Simulation summary

compound, symmetry, system, functional, remark, result
Hf diffusion along the (10-12)[1-210] symmetric tilt grain boundary in hcp Ru, -, -, DFT (r2SCAN), this method missed its lab check, "activation energy including any defect formation (along [1-210]) 3.70 eV; activation energy including any defect formation (along [10-1-1]) 4.69 eV; activation energy in the easiest direction minus the bulk's -1.16 eV; activation energy in the easiest direction minus the bulk's, plus the segregation energy -2.03 eV"
HZO, Pc, "N(O)–Si(Hf) complex, polar orthorhombic phase, Hf and Zr in alternate (001) planes, charge -1, at a 4-fold site of O, C1 symmetry, local vibrational mode: the highest of 3, mainly a stretch of Si-N", DFT (r2SCAN), "its lab check passed, but had no case like this", isotope shift of the harmonic wavenumber (³⁰Si in place of ²⁸Si at the defect's Si) -10.5 cm-1; isotope shift of the harmonic wavenumber (¹⁵N in place of ¹⁴N at the defect's N) -18.9 cm-1; isotope shift of the harmonic wavenumber (¹⁸O in place of ¹⁶O at an O 1.64 Å from the defect's Si) -2.4 cm-1
monoclinic hafnia, -, "Al(Hf)–Zr(Hf) complex, charge 0, spin 1/2, about C1 symmetry, nucleus: O with 3 Hf at 2.04 to 2.17 Å, 2.74 Å from the atom with the most spin", r²SCAN on HSE06 geometries, "a lower, rearranged state exists; in a test radical the isotropic part was over 25% off the all-electron value", isotropic ¹⁷O hyperfine coupling a -11.5 MHz; axial ¹⁷O hyperfine coupling b (A∥ = a + 2b) -9.30 MHz
amorphous ternary oxide containing indium and gallium in a mole ratio of 1 to 5, -, "O atom (bonded to 3 Ga; 3.42 Å from the defect) at interstitial H (charge -1; as a hydroxyl; nearest metals Ga at 2.3 Å, Ga at 2.5 Å, Ga at 2.6 Å, Ga at 2.7 Å and Ga at 2.9 Å)", DFT (r2SCAN), "such values missed their lab check; a learned potential made the glass; metals trap two of the electrons, and in HSE06 such forms are almost never as stable as charge +1; includes a lasting rearrangement of the glass", quadrupole coupling C_Q of ¹⁷O 5.91 MHz; field-gradient asymmetry η 0.28
AlH3(N(CH3)3)(a) → AlH2(N(CH3)3)(a) + H(a) on Ni2Al3 (10-11) with Al termination, -, -, r²SCAN+rVV10//rev-vdW-DF2, the same calculation in rev-vdW-DF2 missed its lab check, activation barrier from the adsorbed reactant 0.61 eV; energy of the transition state relative to the gas-phase reactant -1.81 eV
"Ba,Mo co-doped antipolar orthorhombic Pbca ZrO2 with 3.12% Ba and 3.12% Mo on the cation sites", -, "stress-free, one quasi-random Zr30BaMoO64 cell", r²SCAN+rVV10, -, volume per cation site 34.00 Å³
AlH(CH3)(a) → Al(CH3)(a) + H(a) on RuAl(110)-Al/Ru, -, -, harmonic transition-state theory on rev-vdW-DF2, this method missed its lab check on barriers, log10 of the forward rate constant in s⁻¹ (200 °C) 12.1; log10 of the forward rate constant in s⁻¹ (300 °C) 12.3; log10 of the forward rate constant in s⁻¹ (400 °C) 12.5
reaction SiH3N(CH3)2* → SiH2N(CH3)2* + H* on Si-terminated CoSi2(111) precovered with 2.7 Me-amd per nm², -, "1.49 nm² cell, Me-amd: N,N'-dimethylacetamidinate", RPBE//rev-vdW-DF2, the layer has a lower arrangement that the search missed, energy of the transition state relative to the gas-phase reactant 1.74 eV
splitting of surface-bound IrCl(CO)3 into surface-bound Ir(CO)3 and Cl on the Al/Ir-terminated (110) face of IrAl already carrying 15.6 adsorbed iridium atoms per square nanometer, -, 1.02 nm² cell, RPBE//rev-vdW-DF2, -, energy of the transition state relative to the gas-phase reactant -2.24 eV
gas-phase conversion of TaCl5 to Ta(SiCl3)Cl4 via silylation by Si2Cl6 with release of SiCl4, -, -, ωB97X-D3(BJ), an atom bridges the metal and another atom in the product, Ta-Si distance (new bond in the first product) 2.56 Å; Ta-Si Mayer bond order (new bond in the first product) 0.85; Hirshfeld charge on the Ta in the first product 0.47 e
Si adsorbed on Cu(100), -, "1.7 Si atoms/nm², most stable site", rev-vdW-DF2, this method missed its lab check on pure metals, "adsorption energy (Si taken from solid Si, negative if exothermic) 0.03 eV"
cubic calcium fluoride, -, "Cl(i) center, in the lowest form on its migration path", DFT (PBEsol), not checked against measurements, "relaxation volume (charge +1, Fermi level at the valence band top) 27.1 Å³; relaxation volume (charge +1, Fermi level at the conduction band bottom) 37.9 Å³"
gaseous Sb(SiMe3)3, -, name: tris(trimethylsilyl)antimony, binary-encounter-Bethe (BEB) theory on G0W0 levels//ωB97X-D3(BJ), not checked against measurements, electron energy at the peak of the ionization cross section 64 eV
heavily Mg-doped 4H-SiC (P6_3mc) with 2.78% substitution on the C sublattice (1.3×10²¹ cm⁻³), -, "periodic array of neutral dopants, site beside 4 Si (quasi-cubic), at the undoped r2SCAN lattice, site symmetry 1, no spin-orbit coupling", HSE06 on r²SCAN geometries, "not checked against measurements; another form is close in energy, and other methods may prefer it", "dopant scattering potential for holes (rms matrix element times cell volume, between states 0.79 Å⁻¹ apart and 0.27 eV from the band edge) 89 eV Å³"
amorphous oxide with a metal composition of In:Ga:Zn = 2:3:1, -, "H atom (neighbours In at 1.77 Å (which has 3 O), Ga at 1.85 Å (4 O); nearest O at 2.44 and 2.46 Å; H at 2.19 Å) at an O vacancy holding two H (charge 0; as two H on metals; the missing O was bonded to 1 In and 2 Ga; nearest metals In at 1.9 Å, Ga at 2.0 Å, Ga at 2.5 Å, Ga at 3.2 Å and Ga at 3.6 Å)", LAK on r²SCAN geometries, "such values missed their lab check, which had only other elements; a learned potential made the glass; includes a lasting rearrangement of the glass", quadrupole coupling C_Q of ²H 0.075 MHz; field-gradient asymmetry η 0.12
monoclinic ZrO2, P21/c, "vanadium (V, which isn't a vacancy) on Zr's site, charge 0, spin 1/2, about C1 symmetry, nucleus: Zr with 7 O at 2.04 to 2.29 Å, 3.15 Å from the atom with the most spin", PBEsol on HSE06 geometries, not checked against measurements, quadrupole coupling eQVzz/h of ⁹¹Zr -23.1 MHz
non-crystalline Ga2O3, -, "O atom (bonded to 3 Ga; 2.10 Å from the defect) at interstitial H (charge -1; as a hydroxyl; nearest metals Ga at 2.4 Å, Ga at 2.5 Å, Ga at 2.8 Å, Ga at 3.0 Å and Ga at 3.0 Å)", DFT (r2SCAN), such values missed their lab check; a learned potential made the glass; metals trap two of the electrons; includes a lasting rearrangement of the glass, quadrupole coupling C_Q of ¹⁷O 5.25 MHz; field-gradient asymmetry η 0.55
"hydroxylated anatase TiO2(001), with 4.7 terminal OH per nm²", -, "C atom (in C4H10AlO; bonded to H, O and 2 C) of the adsorbed product of the step O-H* + AlMe2(OiPr) → O-AlMe(OiPr)* + CH4, coverage 0.78 per nm²", HSE06 ΔSCF on r²SCAN+rVV10 geometries, "its lab check passed, but had no case like this; the real surface's full reconstruction is left out; the product may have lower forms", "core-level C 1s binding energy (from the vacuum level of the adsorbate-free surface, calibrated to one measured line) 291.73 eV"
the aqueous cleavage of the Si-O bond of Si(CH3)(OH)2-OSi(OH)3 (a cluster model of a low-k organosilicate) by HF with H3PO4, -, "3 further explicit waters, etchant at 1 mol/L, its parts already together, associative path", ωB97M-V/SMD//B3LYP-D4, "this method missed its lab check; in ωB97M-V/SMD it lies below a neighboring minimum, so is no barrier from that side", "Gibbs energy of the second transition state relative to the separated reactants (Si-O breaks and H transfer, 25 °C) 52.8 kJ/mol"
amorphous ternary oxide containing indium and zinc in a mole ratio of 1 to 5, -, "Zn atom (bonded to 4 O; 2.69 Å from the defect) at an O vacancy holding two H (charge +2; as one H on metal and a hydroxyl; the missing O was bonded to 2 In and 2 Zn; nearest metals Zn at 1.8 Å, In at 2.4 Å, In at 2.4 Å, Zn at 2.8 Å and Zn at 3.6 Å)", DFT (r2SCAN), "not checked against measurements; a learned potential made the glass; without the cell's charged background, about 0.2 eV higher per unit of positive charge; with the core hole its sign may differ", initial-state Zn 1s binding-energy shift (relative to its element's mean in the defect-free film) 0.48 eV; initial-state Zn 1s binding-energy shift (relative to the same atom without the defect) 0.34 eV
β-Si3N4(0001) with 6.0 NH2 and 6.0 NH per nm², -, "reaction N-H* + N-Zr(C5H5)(NMe2)2* → (N)2Zr(C5H5)(NMe2)* + HNMe2 (later ligand exchange; following N-H* + ZrCp(NMe2)3 → N-Zr(C5H5)(NMe2)2* + HNMe2; the grafted Zr is bonded to one NH of the surface), 1.50 nm² cell", transition-state theory on HSE06-D3(BJ)//r²SCAN+rVV10, r2SCAN+rVV10 missed its lab check on barriers; may be largely strain, log10 of the rate constant of crossing the barrier in s⁻¹ (100 °C) 2.6; log10 of the rate constant of crossing the barrier in s⁻¹ (200 °C) 4.7; log10 of the rate constant of crossing the barrier in s⁻¹ (300 °C) 6.0; log10 of the rate constant of crossing the barrier in s⁻¹ (400 °C) 7.0
HBr on Al/Sc-terminated Al3Sc(111) with 8.6 preadsorbed Br atoms/nm², -, 1.16 nm² cell, r²SCAN+rVV10//rev-vdW-DF2, the same calculation in rev-vdW-DF2 missed its lab check on clean surfaces; an adsorbed state may be short-lived; it binds differently on the clean surface, change in adsorption energy from the clean surface (positive if weaker) 0.20 eV
the Mo adatom on Mo/Si-terminated C11b MoSi2(110), -, ideal cut, RPBE, not checked against measurements; its lowest form is Mo on Si's site plus Si adatom; uses lower magnetic states in which it wasn't relaxed; this ideal face wouldn't be stable in equilibrium; may not be converged with the cell's size, "effective formation energy (against the bulk, stoichiometric crystal at 300 °C) 1.68 eV"
amorphous ternary oxide containing indium and zinc in a mole ratio of 5 to 1, -, "In atom (with a share of the trapped electrons; neighbours O at 2.10, 2.17 and 2.23 Å; nearest metal Zn at 2.71 Å; 3.84 Å from the defect) at interstitial H (charge -1; as a hydroxyl; nearest metals Zn at 2.4 Å, Zn at 2.4 Å, Zn at 2.5 Å, In at 2.5 Å and In at 3.1 Å)", DFT (r2SCAN), "such values missed their lab check, which had only other elements; a learned potential made the glass; metals trap two of the electrons, and in HSE06 such forms are almost never as stable as charge +1; includes a lasting rearrangement of the glass", quadrupole coupling C_Q of ¹¹⁵In -328 MHz; field-gradient asymmetry η 0.50